With LAK on r²SCAN geometries, we obtain for an O atom (bonded to 1 In and 2 Ga at 1.83 to 2.11 Å) in low-density a-InGaZnO4 (ρ = 5.53 g/cm³) (defect-free, quenched sample 5) (remark: such values missed their lab check; a learned potential made the glass) a quadrupole coupling C_Q of ¹⁷O of 5.25 MHz.